MgS (P63mc), started as P63mc
functional: DFT (LDA)
energy relative to the P42/mnm structure: -26.86 meV/atom

trigonal Zr2N (P-3m1, No. 164)
functional: DFT (LDA)
remark: doubtful: it includes the strain energy of another functional's geometry
energy relative to the P42/mnm structure: 65.77 meV/atom

wurtzite BeO
functional: Tersoff (force field)
energy relative to the P42/mnm structure: -162.8 meV/atom